Calculated properties

Crystal, Space group, Case, Functional, Remark, "Lowest principal value of the migration dipole tensor, P_saddle − ⟨P_ground⟩ with the ground state averaged over its orientations (positive when it dilates the lattice) [eV]", "Middle eigenvalue of ΔP = P_saddle − ⟨P_ground state⟩, with ⟨ ⟩ the average over orientations (positive for lattice expansion) [eV]", Largest eigenvalue of ΔPij = Pij(saddle) − ⟨Pij(ground state)⟩ averaged over orientations (positive for lattice expansion) [eV]
alpha-Al₂O₃, -, "migration of the vanadium interstitial, path: the lowest for long-range travel along one line, charge +2", DFT-r2SCAN, the supercell may bias an open shell's anisotropy; not checked against measurements, 2.2, 9.9, 22.6
bixbyite Y₂O₃, -, "Va_{Y}-mediated La_{Y} diffusion, path: the lowest for long-range travel, charge -3", DFT-r2SCAN, a rival form or path lies close; not checked against measurements, -12.0, -1.5, 11.4
cubic BAs, F-43m, "Zr migration by the vacancy mechanism, path: the lowest for long-range travel, on B's site, paired with a vacancy of B, charge -2", DFT-r2SCAN, a rival form or path lies close; not checked against measurements, -19.3, 0.2, 17.4
rhombohedral LaAlO3, R-3c, "Si migration by the interstitial mechanism, path: the lowest for long-range travel, charge 0", DFT-HSE06, "rough, as the host's stress is far from linear; depends on the cell's size; a rival form or path lies close; not checked against measurements", 1.1, 10.5, 39.1
GaP, -, "Va_{P}-mediated As_{P} diffusion, path: the lowest for long-range travel, charge +1", DFT-PBEsol, not checked against measurements, -6.6, -1.1, 15.0
hexagonal La₂O₃, P3̄m1, "migration of the Au interstitial, path: the lowest for long-range travel within one plane, charge +1", DFT-HSE06, a rival form or path lies close; not checked against measurements, -6.1, -4.5, -2.1
bromellite (BeO), -, "Va_{Be}-mediated Ca_{Be} diffusion, path: the lowest for long-range travel within one plane, charge -2", DFT-HSE06, a rival form or path lies close; not checked against measurements, -5.7, 6.4, 7.2
cubic Sc₂O₃, -, "Va_{O}-mediated F_{O} diffusion, path: the lowest for long-range travel, charge +1", DFT-PBEsol, a rival form or path lies close; not checked against measurements, -2.6, 1.7, 8.1